Simulation summary

According to PBEsol, ordered Cd0.25Zn0.75O (P-4m2) has a formation energy of -1.4 eV per atom.
At the PET-OMat-S (machine-learned potential) level, NaCrP2S7 (C2) ((001) in-plane biaxial strain of +2.4%) shows an energy relative to the unstrained cell of 5.425 meV/atom and a mean in-plane stress, positive in tension of 1.392 GPa.
At the PET-MAD-S 1.6 (machine-learned potential) level, AlB4N5 (R3m) ((10-10) in-plane biaxial strain of -2%) shows an energy relative to the unstrained cell of 14.09 meV/atom and a mean in-plane stress, positive in tension of -17.45 GPa.
As measured, unstrained SiO2 (phase not stated) has a band gap of 8.8 eV. According to HSE06@PBE, beta-quartz silica ((11-20) in-plane biaxial strain of +0.8%) has a computed band gap of 7.3 eV.
According to PBE+D2, BN (P-6m2) has a lowest optical phonon at the zone centre (negative if imaginary) of 71.88 cm⁻¹.
At the PBE level, SrMg2FeH8 (P-3m1) shows a formation energy of -0.4 eV per atom.
According to LDA, TaTe2 (tantalum ditelluride) (R3m) has a density of states within about 0.2 eV of the Fermi level of 0.862 states/eV per atom and a mean Fermi velocity of 2.680 10⁵ m/s.
At the PBE level, Lu3NiGa10 (Cm) shows a net magnetic moment of 0.0 μB per atom.